[PBEsol+DMFT] TaMnFeSn [F-43m]: largest lasting moment of a d shell in the paramagnet = 0.163 μB, largest instantaneous moment of a d shell = 1.817 μB
[r2SCAN] barium lanthanum niobium oxide (Ba2LaNbO6) [P21/c], neutral Va_{O} (site 3 of 3), supercell size: 40 atoms, reference: pure elements: formation energy = 6.70 eV
[PBEsol+D3(BJ)] SrSiAs2(110) surface [I-42d], slab thickness = 7.5 Å (remark: doubtful: it includes the strain energy of another functional's geometry): surface energy = 0.90 J/m2
[PBEsol] Fe3Pt2Ni [P4/mmm], (101) surface, 10.3 Å film: surface energy = 2.48 J/m2
[PBEsol] Sc3SnCN [P-3m1]: density of states within about 0.4 eV of the Fermi level = 0.342 states/eV per atom
[HSE06] La2NSeF(010) surface [C2/m], slab thickness = 8.1 Å: mean distance to the nearest neighbour = 2.399 Å, distance between the film's outermost nuclei = 6.370 Å, shortest distance between two atoms = 2.142 Å
[r2SCAN+rVV10] Ni-Cu-Al compound NiCu4Al2 [R3m]: density of states within about 0.4 eV of the Fermi level = 0.397 states/eV per atom
[LDA] barium zirconium ruthenium oxide (Ba2ZrRuO6) [Fm-3m]: density of states within about 0.4 eV of the Fermi level = 0.382 states/eV per atom, spin polarisation near the Fermi level = -24.92 %, largest spin moment on one atom = 1.153 μB
[HSE06] magnesium mercury sulfide (MgHg2S3) [Imm2], (010)-oriented surface, slab thickness = 6.1 Å: electron affinity = 4.06 eV
[vdW-DF2] HfSeTe [P-3m1], sheet, 3 layers (remark: doubtful): work function = 4.97 eV
[PBEsol] CaSnO3 [R-3], Au substituting for Sn, 12.5% Au: theoretical gap between filled and empty levels = 0.548 eV
[PET-OMat-S (machine-learned potential)] Sc2GeS [R-3m] (remark: without LO-TO splitting): highest zone-center phonon = 278 cm-1
[SevenNet-0+D3(BJ) (machine-learned potential)] indium gallium selenide (InGa3Se4), neutral Va_{In} in a sheet, supercell size: 32 atoms, reference: pure elements: formation energy = 1.84 eV
[HSE06] iron carbide (Fe2C) [Pbcm], (010)-oriented surface, slab thickness = 7.3 Å (remark: doubtful: it includes the strain energy of another functional's geometry): surface energy = 2.36 J/m2
[r2SCAN] Mg-Sc-Pt compound MgSc3Pt2 [Pmc21], Ti_{Sc} (site 1 of 3), 1/12 substitution: substitution energy = 0.87 eV
[r2SCAN+SOC] zirconium rhenium sulfide (ZrReS4), Bi_{Re} in a sheet, 1/6 substitution: density of states within about 0.4 eV of the Fermi level = 0.334 states/eV per atom
[PBEsol] Y-Rh-Au compound YRhAu2 [I4/mmm], (100)-oriented surface, slab thickness = 6.0 Å: density of states within about 0.2 eV of the Fermi level = 0.748 states/eV per atom
[r2SCAN] Co-Ru-Cu compound CoRuCu10 [Cm]: magnetic moment = 0.22 μB/atom
[mBJ] Al4PAsSb2 [Amm2], Se_{P}, 1/4 substitution (remark: doubtful): net spin moment of the cell = 0.111 μB, largest spin moment on one atom = 0.009 μB
[HSE06+D3(BJ)] SnPt3SSe7 [P3m1], neutral O_{i}, calculated in a cell of 48 atoms: density of states within about 0.4 eV of the Fermi level = 0.054 states/eV per atom
[SevenNet-0 (machine-learned potential)] U2CoPtSn [Pmc21] (remark: doubtful: it relaxed to a cell whose proportions differ from the given one's by over 8%): transverse speed of sound in a polycrystal = 1.426 km/s, elastic Debye temperature = 178.4 K
[r2SCAN] cesium barium niobium oxide (CsBa2Nb3O10) [P4/mmm], neutral Va_{Ba}, supercell size: 32 atoms, reference: pure elements: formation energy = 10.02 eV
[r2SCAN+rVV10] Ti-Ir-Rh compound Ti2Ir3Rh3 [P-6m2]: density of states within about 0.4 eV of the Fermi level = 0.750 states/eV per atom
[optB86b-vdW] Mg-Ti-Ni compound MgTi5Ni6 [C2/m]: density of states within about 0.4 eV of the Fermi level = 1.071 states/eV per atom
[PBEsol] Ru-Ni-Cu compound RuNi3Cu2 [P3m1]: density of states within about 0.2 eV of the Fermi level = 1.232 states/eV per atom, spin polarisation near the Fermi level = -37.15 %, shear modulus (Hill average) = 90.30 GPa, Young's modulus (Hill average) = 238.2 GPa, elastic constant C11 = 374.2 GPa, elastic constant C12 = 171.2 GPa
[r2SCAN] Hf3Ni2Si4 [C2/m]: shortest distance between two atoms = 2.204 Å
[r2SCAN] Pt-Pd compound Pt5Pd [P4/mmm], Cd_{Pd}, 1/4 substitution: lattice constant a = 2.780 Å, lattice constant c = 11.93 Å, mean distance from the doped site to its 12 nearest neighbours = 2.811 Å, change in volume per atom = 0.964 %
[OFR2] Mg-Ni-Zn compound Mg4NiZn [Fmmm]: density of states within about 0.4 eV of the Fermi level = 0.415 states/eV per atom
[TPSS] ZrMo3S6Te2 [P3m1], neutral Mo_{Te} (site 1 of 2), calculated in a cell of 36 atoms: density of states within about 0.4 eV of the Fermi level = 0.382 states/eV per atom
[r2SCAN] calcium copper arsenide (CaCu2As2) [Cmme], Zn_{Cu} (5-fold site), 1/12 substitution: substitution energy = 0.12 eV
[r2SCAN+D3(BJ)] As3Se4 [R-3m]: lattice constant a = 3.894 Å, lattice constant c = 36.17 Å, density = 5.672 g/cm³, mean distance to the nearest neighbour = 2.658 Å, mean spacing of the layers = 12.06 Å
[LDA] Ca-Mg-In compound Ca2MgIn6, thin film exposing the (10-10) face, approximately 11 Å thick, indexed in the ordered unit cell, with Al on the outermost In sites: work function = 3.66 eV